Computed values

## AsH3 adsorbed on a bare InP(110) slab, associative (non-dissociative) adsorption at 0.68 nm⁻²
r2SCAN+rVV10 results
deformation energy of the surface: 0.06 eV
deformation energy of the adsorbate: 0.07 eV
interaction energy of the deformed adsorbate and surface: -0.78 eV
nonlocal dispersion term of the adsorption energy: -0.17 eV
zero-point energy change on adsorption: 0.05 eV
highest harmonic wavenumber of the adsorbate: 2267 cm-1

## SiMe2(NMe2)2 adsorbed on hydroxylated β-Ga2O3(010), with 5.8 terminal OH and 5.8 bridging OH per nm², associative (non-dissociative) adsorption at 0.73 nm⁻²
r2SCAN+rVV10 results
deformation energy of the surface: 0.10 eV
deformation energy of the adsorbate: 0.14 eV
interaction energy of the deformed adsorbate and surface: -1.28 eV
nonlocal dispersion term of the adsorption energy: -0.54 eV

## MoCl5 on GaN(0001) with 75% of top Ga sites capped by OH and 25% by H2O, associative (non-dissociative) adsorption at 0.95 nm⁻²
r2SCAN+rVV10 results
remark: the slab has an unscreened polarization field; the surface is metastable, as it has a lower form; at best metastable, as a reacted form is lower in r2SCAN+rVV10; a bond of the surface opens
deformation energy of the surface: 3.34 eV
deformation energy of the adsorbate: 1.83 eV
interaction energy of the deformed adsorbate and surface: -6.97 eV
nonlocal dispersion term of the adsorption energy: -0.56 eV
zero-point energy change on adsorption: 0.04 eV
highest harmonic wavenumber of the adsorbate: 380 cm-1

## atomic N adsorbed on fluorinated monoclinic ZrO2(001), with 7.5 bridging F per nm², coverage 0.93 per nm²
r2SCAN+rVV10 results
remark: a bond of the surface opens
deformation energy of the surface: 4.74 eV
interaction energy of the deformed adsorbate and surface: -6.39 eV
nonlocal dispersion term of the adsorption energy: -0.11 eV
zero-point energy change on adsorption: 0.12 eV
highest harmonic wavenumber of the adsorbate: 1386 cm-1

## CoCp2 adsorbed on hydroxylated bixbyite Y2O3(111), with 3.1 bridging OH per nm², associative (non-dissociative) adsorption at 0.52 nm⁻²
r2SCAN+rVV10 results
deformation energy of the surface: 0.15 eV
deformation energy of the adsorbate: 0.01 eV
interaction energy of the deformed adsorbate and surface: -1.12 eV
nonlocal dispersion term of the adsorption energy: -0.48 eV

## HNMe2 adsorbed on β-Si3N4(10-10) with 4.5 NH2 and 4.5 NH per nm², associative (non-dissociative) adsorption at 0.76 nm⁻²
r2SCAN+rVV10 results
deformation energy of the surface: 0.15 eV
deformation energy of the adsorbate: 0.00 eV
interaction energy of the deformed adsorbate and surface: -0.72 eV
nonlocal dispersion term of the adsorption energy: -0.26 eV

## dimethylamine on a pristine NiO(100) surface, associative (non-dissociative) adsorption at 0.73 nm⁻²
r2SCAN+rVV10 results
remark: no Hubbard U
deformation energy of the surface: 0.13 eV
deformation energy of the adsorbate: 0.02 eV
interaction energy of the deformed adsorbate and surface: -1.47 eV
nonlocal dispersion term of the adsorption energy: -0.32 eV

## SiMe3Cl adsorbed on 4H-SiC(000-1), with one H on each top C atom, coverage 1.02 per nm², intact
r2SCAN+rVV10 results
deformation energy of the surface: 0.00 eV
deformation energy of the adsorbate: 0.00 eV
interaction energy of the deformed adsorbate and surface: -0.34 eV
nonlocal dispersion term of the adsorption energy: -0.29 eV

## O2 adsorbed on bare amorphous HfO2, coverage 0.84 per nm², intact
r2SCAN+rVV10 results
remark: one small patch, and a learned potential made the glass
deformation energy of the surface: 0.04 eV
deformation energy of the adsorbate: 0.00 eV
interaction energy of the deformed adsorbate and surface: -0.43 eV
nonlocal dispersion term of the adsorption energy: -0.13 eV
zero-point energy change on adsorption: 0.03 eV
highest harmonic wavenumber of the adsorbate: 1577 cm-1

## Cl2 on non-crystalline Al2O3 with 7.2 F per nm², associative (non-dissociative) adsorption at 0.90 nm⁻²
r2SCAN+rVV10 results
remark: one small patch, and a learned potential made the glass; the surface is metastable, as it has a lower form
deformation energy of the surface: 0.15 eV
deformation energy of the adsorbate: 0.00 eV
interaction energy of the deformed adsorbate and surface: -0.70 eV
nonlocal dispersion term of the adsorption energy: -0.19 eV
zero-point energy change on adsorption: 0.03 eV
highest harmonic wavenumber of the adsorbate: 520 cm-1

## atomic N adsorbed on α-quartz SiO2(10-10) with 7.6 vicinal silanols per nm², surface concentration 0.76E14 cm-2
r2SCAN+rVV10 results
remark: at best metastable, as a reacted form is lower in r2SCAN+rVV10; a bond of the surface opens
deformation energy of the surface: 4.08 eV
interaction energy of the deformed adsorbate and surface: -4.35 eV
nonlocal dispersion term of the adsorption energy: -0.12 eV
zero-point energy change on adsorption: 0.11 eV
highest harmonic wavenumber of the adsorbate: 1082 cm-1

## MeOH adsorbed on diamond(111), with one H on each top C atom, associative (non-dissociative) adsorption at 1.14 nm⁻²
r2SCAN+rVV10 results
deformation energy of the surface: 0.00 eV
deformation energy of the adsorbate: 0.00 eV
interaction energy of the deformed adsorbate and surface: -0.20 eV
nonlocal dispersion term of the adsorption energy: -0.13 eV
zero-point energy change on adsorption: 0.01 eV
highest harmonic wavenumber of the adsorbate: 3809 cm-1

## MeOH adsorbed on a free monolayer of MoSe2, associative (non-dissociative) adsorption at 0.66 nm⁻²
r2SCAN+rVV10 results
deformation energy of the surface: 0.00 eV
deformation energy of the adsorbate: 0.00 eV
interaction energy of the deformed adsorbate and surface: -0.24 eV
nonlocal dispersion term of the adsorption energy: -0.14 eV
zero-point energy change on adsorption: 0.02 eV
highest harmonic wavenumber of the adsorbate: 3805 cm-1

## HNMe2 adsorbed on AlN(10-10), with one NH2 on each top Al and one H on each top N, associative (non-dissociative) adsorption at 1.08 nm⁻²
r2SCAN+rVV10 results
deformation energy of the surface: 0.06 eV
deformation energy of the adsorbate: 0.01 eV
interaction energy of the deformed adsorbate and surface: -0.58 eV
nonlocal dispersion term of the adsorption energy: -0.22 eV

## SiH2Cl2 on hydroxylated MgO(111) (13.1 μ-OH per nm²), associative (non-dissociative) adsorption at 1.09 nm⁻²
r2SCAN+rVV10 results
remark: at best metastable, as a reacted form is lower in r2SCAN+rVV10; a bond of the surface opens
deformation energy of the surface: 1.74 eV
deformation energy of the adsorbate: 3.31 eV
interaction energy of the deformed adsorbate and surface: -5.88 eV
nonlocal dispersion term of the adsorption energy: -0.29 eV
zero-point energy change on adsorption: 0.04 eV
highest harmonic wavenumber of the adsorbate: 2280 cm-1

## ZrCp(NMe2)3 adsorbed on a free monolayer of MoS2, with one top S in 16 missing, associative (non-dissociative) adsorption at 0.72 nm⁻²
r2SCAN+rVV10 results
remark: the gap nearly closes, so it's sensitive to the cell and method
deformation energy of the surface: 0.00 eV
deformation energy of the adsorbate: 0.05 eV
interaction energy of the deformed adsorbate and surface: -0.91 eV
nonlocal dispersion term of the adsorption energy: -0.69 eV